Simulation summary

compound	functional	work of separation [J/m²]	shortest distance across [Å]	interface dipole [eV]
tetragonal Zr3GeO8(001) deposited on ferroelectric orthorhombic HfO2(100)	r2SCAN+rVV10	3.42	2.14	-0.20